1. CrAlCu2O4 (P-3m1): r²SCAN + spin-orbit coupling magnetocrystalline anisotropy constant 0.024 MJ/m³, magnetic anisotropy energy (MAE) 0.012 meV per magnetic atom
2. Ir3MnY2 (P63/mmc): r²SCAN + spin-orbit coupling magnetocrystalline anisotropy constant 0.65 MJ/m³, magnetic anisotropy energy (MAE) 0.44 meV per magnetic atom
3. Co3NiPt4 (I4/mmm): r²SCAN + spin-orbit coupling magnetocrystalline anisotropy constant 2.41 MJ/m³, magnetic anisotropy energy (MAE) 0.40 meV per magnetic atom, μ₀H_K 6.4 T, magnetic hardness parameter √(K/(μ₀M_s²)) 1.85, upper bound on (BH)_max 176 kJ/m³
4. Pd3Fe2 (Cmcm): r²SCAN + spin-orbit coupling magnetocrystalline anisotropy constant 0.82 MJ/m³, magnetic anisotropy energy (MAE) 0.18 meV per magnetic atom, μ₀H_K 1.7 T, magnetic hardness parameter √(K/(μ₀M_s²)) 0.82, upper bound on (BH)_max 302 kJ/m³
5. RhK4O4 (C2/m): r²SCAN + spin-orbit coupling magnetocrystalline anisotropy constant 1.15 MJ/m³, magnetic anisotropy energy (MAE) 1.2 meV per magnetic atom
6. FeNi4S4 (I-42m): r²SCAN + spin-orbit coupling magnetocrystalline anisotropy constant -0.31 MJ/m³, magnetic anisotropy energy (MAE) -0.087 meV per magnetic atom
7. Ga2Co3Mn (P-3m1): r²SCAN + spin-orbit coupling magnetocrystalline anisotropy constant -0.11 MJ/m³, magnetic anisotropy energy (MAE) -0.012 meV per magnetic atom
8. Sn3InNi12 (P4/mmm): r²SCAN + spin-orbit coupling magnetocrystalline anisotropy constant 0.022 MJ/m³, magnetic anisotropy energy (MAE) 0.0055 meV per magnetic atom
9. Al2Co9Nb (P4/mmm): r²SCAN + spin-orbit coupling magnetocrystalline anisotropy constant -0.65 MJ/m³, magnetic anisotropy energy (MAE) -0.064 meV per magnetic atom
10. Ir2FeV (P4/mmm): r²SCAN + spin-orbit coupling magnetocrystalline anisotropy constant 3.19 MJ/m³, magnetic anisotropy energy (MAE) 0.53 meV per magnetic atom, μ₀H_K 19 T, magnetic hardness parameter √(K/(μ₀M_s²)) 4.76, upper bound on (BH)_max 35 kJ/m³
11. Fe2Sb3As (Pm): r²SCAN + spin-orbit coupling magnetocrystalline anisotropy constant 0.36 MJ/m³, magnetic anisotropy energy (MAE) 0.13 meV per magnetic atom
12. VCrPt2 (Cmmm): r²SCAN + spin-orbit coupling magnetocrystalline anisotropy constant 0.078 MJ/m³, magnetic anisotropy energy (MAE) 0.014 meV per magnetic atom